## amorphous In-Zn-O with In:Zn = 5:1, O atom (bonded to 3 In; 2.66 Å from the defect) at interstitial H (charge +1; as a hydroxyl; nearest metals Zn at 2.6 Å, In at 2.7 Å, Zn at 2.8 Å, In at 2.9 Å and In at 3.2 Å)
LAK on r²SCAN geometries results
remark: such values missed their lab check; a learned potential made the glass
NQCC C_Q for ¹⁷O: 3.01 MHz

## aqueous conversion of [Ce(HO2)(H2O)6]²⁺ (distorted square antiprismatic, doublet, ligand bound by 1 O and 1 OH, protonated at coordinated O) to [Ce(HO2)(H2O)7]²⁺ (capped square antiprismatic, doublet, ligand bound by 1 O and 1 OH, protonated at coordinated O), balanced by liquid water; ligand, in any protonation state: peroxide
PBE0-D3(BJ)/SMD//B3LYP-D4 with no outer waters results
remark: not checked against measurements
standard Gibbs free energy change at 25 °C: 2.2 kJ mol⁻¹

## gallium nitride, Cl-on-N substitution (Cl$_{\mathrm{N}}$), defect charge +2, point group C3v
HSE06 at r²SCAN's lattice results
mean Cl–Ga distance over 4 neighbors of the defect Cl atom in a 72-site cell with one k-point: 2.369 Å

## N(CH3)2 adsorbed on Si-terminated C54-TiSi2(111)
rev-vdW-DF2 results
net Bader charge of the adsorbate: -0.75 e
adsorption-induced work function change at a coverage of one adsorbate per 1.36 nm²: -0.45 eV
maximum harmonic vibrational wavenumber of the adsorbate: 3020 cm⁻¹

## fluorinated wurtzite ZnO(10-10), with 11.9 F per nm², band of the antisymmetric Zn-F stretch of F bonded to two Zn (mixed with the antisymmetric Zn-O stretch of O bonded to four Zn; the lower in wavenumber of 2 such; 4 modes per cell), in-plane cell area of 1.3 nm²
r²SCAN+rVV10 results
remark: not checked against measurements; less sure, as it couples to atoms that were held
I$_{IR}$ per cell (E ⊥ surface): 3.3 km/mol

## a shorted capacitor of wurtzite Al0.67Sc0.33N (0001) between Ti-ended TiN(111) electrodes, 8 cation planes thick, ordered alloy with zigzag chains of the rarer cation, rock-salt TiN strained to fit the film, abrupt single-domain model
r²SCAN+rVV10 results
remark: not checked against measurements; the electrode is strained by up to 5.6%
out-of-plane electric field in the film (negative when opposite to the polarization): 6.0 MV/cm

## reaction of adsorbed cyclo[CH(O)CH$_2$CH$_2$CHCHCH] with adsorbed O to adsorbed cyclo[CH(O)CH$_2$CHCHCHCH] and OH on Mo(110)
optB88-vdW//rev-vdW-DF2 results
remark: not checked against measurements
reaction energy with each species adsorbed separately: 0.56 eV

## gas-phase ion-pair formation e⁻ + VCl3(NMe2) → VCl2(NMe2)⁺ + Cl⁻ + e⁻
ωB97M-V//ωB97X-D3(BJ) results
remark: not checked against measurements; spin-contaminated
thermochemical threshold at 0 K: 7.78 eV

## the gas-phase ion-pair formation e⁻ + Ru(CO)(N2) → Ru(CO)⁻ + N2⁺ + e⁻
r²SCAN-D4//ωB97X-D3(BJ) results
remark: not checked against measurements
thermochemical threshold at 0 K: 15.45 eV

## an adlayer of MoCp on Mo/Si-terminated tetragonal MoSi2(110), 1.61 nm² cell
optB88-vdW//rev-vdW-DF2 results
remark: not checked against measurements; at best metastable in rev-vdW-DF2; a forced packing, past saturation
E$_{form}$ per adsorbate (mean, 5.6 nm⁻², reference states Mo(s), CH$_4$(g), H$_2$(g)): 6.06 eV

## amorphous phase of In-Ga-Zn-O with 2:3:1 cation stoichiometry, In atom (neighbours O at 2.16, 2.17, 2.20, 2.24, 2.37 and 2.46 Å; nearest metal In at 3.08 Å; 5.22 Å from the defect) at an O vacancy (charge +1; the missing O was bonded to 2 In and 2 Ga; nearest metals Ga at 1.9 Å, In at 2.0 Å, In at 2.6 Å, Ga at 2.7 Å and Zn at 3.0 Å)
HSE06 on r²SCAN geometries results
remark: a learned potential made the glass; this form is never the stable one in HSE06
integrated s spin density within the atom's PAW sphere: 0.001 electrons
p contribution to the atom's net spin in its projector augmented-wave (PAW) sphere: 0.000 electrons
spin-up minus spin-down d occupation in the atom's PAW sphere: 0.000 electrons

## gallium antimonide (#216), bismuth on an antimony site at an antiphase domain boundary lying on (110), charge state 0, relative to its bulk site
HSE06 on r²SCAN geometries (VASP) results
remark: not checked against measurements
segregation energy at a site with 3 gallium and 1 antimony neighbours, 1.2 Å from the fault centre: -0.068 eV
segregation energy at a site with 4 gallium neighbours, 3.2 Å from the fault centre: -0.003 eV

## Ta- and N-doped o-Hf$_{0.5}$Zr$_{0.5}$O$_2$ (Pca2₁), Ta on 6.25% of cation sites and N on 3.12% of anion sites, cell and ions relaxed to zero stress, single Hf$_{15}$Zr$_{15}$Ta$_2$O$_{62}$N$_2$ SQS cell
HSE06 results
remark: not checked against measurements
average high-frequency dielectric constant ε$_∞$: 4.70

## SiBr(a) → Br(a) + Si(a) on the Mo$_3$Si(110) surface terminated by Si
harmonic transition-state theory on rev-vdW-DF2 results
remark: this method missed its lab check on barriers; the saddle is mainly another motion than the bond's breaking
lg(k$_{fwd}$/s⁻¹) at 200 °C: 10.6
lg(k$_{fwd}$/s⁻¹) at 300 °C: 10.9
lg(k$_{fwd}$/s⁻¹) at 400 °C: 11.2
log10(k$_{rev}$/s⁻¹) at 300 °C, per site at unit coverages: 8.3

## AlCl2(C2H4)⁻ formation by electron attachment to gas-phase AlCl3(C2H4) with loss of a neutral chlorine atom
r²SCAN-D4//ωB97X-D3(BJ) results
remark: not checked against measurements
thermochemical threshold at 0 K: 2.31 eV

## reaction AgBr⁻(g) → Ag(g) + Br⁻(g)
ωB97M-V//ωB97X-D3(BJ) results
remark: not checked against measurements
dissociation energy (T = 0 K): 1.07 eV

## Al- and F-doped o-Hf$_{0.5}$Zr$_{0.5}$O$_2$ (Pca2₁), Al on 12.5% of cation sites and F on 6.25% of anion sites, no applied stress, random alloy modelled by one Hf$_{14}$Zr$_{14}$Al$_4$O$_{60}$F$_4$ SQS, single-domain, axis convention: 1 the longest axis, 3 parallel to P on the fluorite-referenced branch
PBEsol results
remark: not checked against measurements; a more distorted form of the stress-free polar phase is lower
d$_{33}$,f of a substrate-clamped film along the c axis: -4.43 pm/V

## gas-phase EI fragmentation pathway SiClI$_3$ + e⁻ → SiI$_3$ + Cl⁺ + 2e⁻
B2GP-PLYP-D3(BJ)//ωB97X-D3(BJ) results
remark: not checked against measurements
thermochemical threshold at 0 K: 17.09 eV

## RuCl3(ads) on RuAl(100) with Al termination
detailed balance with unit sticking on rev-vdW-DF2 results
remark: this method missed its lab check on binding energies; a bond is so stretched that an adsorbate may be little more than its pieces; some starts fell apart, so it may be short-lived
log10 k$_{des}$(200 °C) in s⁻¹: -44.0
log10 k$_{des}$(300 °C) in s⁻¹: -33.2
log10 k$_{des}$(400 °C) in s⁻¹: -25.6

## tantalum (#229), migration of the F interstitial, at 1 bar F$_2$, assuming a dilute solution and no compound formation
r²SCAN + harmonic transition-state theory results
remark: not checked against measurements; beyond the dilute limit, so only a formal value
log₁₀ of the permeability Φ (atoms m⁻¹ s⁻¹) at 100 °C: 36.0
log₁₀ of the permeability Φ (atoms m⁻¹ s⁻¹) at 400 °C: 28.0
log₁₀ of the permeability Φ (atoms m⁻¹ s⁻¹) at 800 °C: 24.3

## iridium, Ga-vacancy complex (Ga$_{\mathrm{Ir}}$–Vac$_{\mathrm{Ir}}$), lowest-energy structure on the migration pathway
PBEsol results
remark: this method missed its lab check
minimum principal component of the elastic dipole tensor (positive = expansive): -12.7 eV
second-largest principal component of the elastic dipole tensor (positive if the defect expands the lattice): -11.9 eV
largest principal value of the elastic dipole tensor (positive for lattice expansion): -10.9 eV

## bare ruthenium(0001), RuO4 adsorbed on a full inhibitor layer of pivalic acid (bound by tBuCOOH → C5H9O2* + ½ H2; 3.8 per nm²), less one molecule per cell,, A = 1.57 nm² per cell
r²SCAN+rVV10 results
remark: the inhibitors move aside, over an unknown barrier
smallest adsorbate–substrate Ru–Ru separation: 2.62 Å
shortest oxygen–ruthenium distance, from the molecule to the surface: 1.89 Å
precursor Ru height above the top non-hydrogen atom of the undisturbed layer: -2.6 Å
net molecular charge in the adsorbed state (Bader partitioning): -1.63 e

## oxygen-vacancy–chlorine complex near the amorphous SiO$_2$/amorphous InGaZnO$_4$ interface (model no. 2), within non-crystalline InGaZnO$_4$, 3.2 Å from interface no. 1
HSE06 results
remark: one site in one model
spin-only total magnetic moment of the supercell, charge state +1: 0.00 Bohr magnetons
length of the shortest bond formed by the Cl atom, with Ga, charge state +1: 2.254 Å
IAO partial charge on Cl (charge state +1): -0.29 e

## gas-phase dissociative electron attachment e⁻ + Hdmae → NMe2 + CH2CH2OH⁻, parent molecule: 2-dimethylaminoethanol
ωB97M-V//ωB97X-D3(BJ) results
remark: not checked against measurements
thermochemical threshold at 0 K: 2.75 eV

## CH$_3$CCHC(CH$_3$)O(a) → CH$_3$CCH(a) + CH$_3$CO(a) at the Si-terminated CoSi$_2$(111) surface
rev-vdW-DF2 results
length of the breaking C-C bond at the TS: 2.01 Å
magnitude of the TS imaginary frequency with the slab atoms held fixed: 300 cm⁻¹
net atomic Bader charges summed over the adsorbate in the transition state: -2.17 e
ZPE(TS) − ZPE(reactant state): -0.07 eV

## tantalum trialuminide (#139), Ta interstitial (Ta$_{\mathrm{i}}$), Al3Ti-type structure
RPBE + transition-state theory with r²SCAN vibrations results
remark: the same calculation in r2SCAN missed its lab check on diffusion in compounds; its lowest form is Ta on Al's site plus Al interstitial
log₁₀(D$_d$ / cm² s⁻¹) of the defect itself at 300 °C, perpendicular to the c axis: -20.2

## bare Ti(0001), etch step CHF3(g) → CHF (on 3 Ti) + 2 F (each on 3 Ti) (CHF3 breaking its C-F bond), 1.19 nm² cell
r²SCAN+rVV10 results
remark: not checked against measurements; r2SCAN+rVV10's magnetism here may be an artefact
intrinsic activation energy (relative to the adsorbed reactant): 0.63 eV
transition state energy with respect to the separated reactants: 0.44 eV
reverse activation energy: 7.33 eV
overall energy barrier (largest energy rise from any state to any later state): 0.63 eV

## silicon, substitutional Cu atom (Cu$_{\mathrm{Si}}$), charge 0, spin 1/2, about Cs symmetry, nucleus: Si with 4 Si at 2.36 to 2.37 Å, 3.87 Å from the atom with the most spin, mean of 2 alike
r²SCAN on HSE06 geometries results
remark: not the lowest state that a search found; not HSE06's ground state; may be spin-contaminated; sensitive to the k-mesh
Voronoi spin population of the atom: 0.022 electrons

## maslovite (PtBiTe), relaxed using the r2SCAN functional
HSE06 results
remark: without dispersion, so weakly bound layers or chains may lie too far apart
ρ₀λ product (constant mean free path approximation): 19.9 ×10⁻¹⁶ Ω m²

## bare tungsten(110), reaction Mo(NtBu)2(NMe2)2 → Mo(NtBu)2(NMe2)* + NMe2* (Mo(NtBu)2(NMe2)2 = bis(tert-butylimido)bis(dimethylamido)molybdenum) at a full inhibitor layer of butylphosphonic acid (bound by BuPO3H2 → PC4H10O3* + ½ H2; 5.4 per nm²), less one molecule per cell,, in-plane cell area 1.48 nm², pressure of the gas 10 Pa
transition-state theory on rev-vdW-DF2//r²SCAN+rVV10 results
remark: not checked against measurements; from a constrained structure, not a true saddle; its electronic state is in doubt; the inhibitors move aside, over an unknown barrier; the reference layer relaxed to a lower form; with estimated vibrations
log10 of the surface reaction rate constant relative to the adsorbed state, k in s⁻¹, T = 250 °C: -84.1

## the gas-phase dissociation TeCl2⁻ → TeCl + Cl⁻
ωB97M-V//ωB97X-D3(BJ) results
remark: not checked against measurements
dissociation energy (T = 0 K): 1.60 eV

## dissociation step *CHC(O)CF(O)O → *CHCO + *OCFO on the (111) facet of Cu
harmonic transition-state theory on rev-vdW-DF2 results
remark: this method missed its lab check on barriers
lg(k$_{fwd}$/s⁻¹) at 200 °C: 8.1
lg(k$_{fwd}$/s⁻¹) at 300 °C: 8.9
lg(k$_{fwd}$/s⁻¹) at 400 °C: 9.5
log10(k$_{rev}$/s⁻¹) at 300 °C, per site at unit coverages: -6.3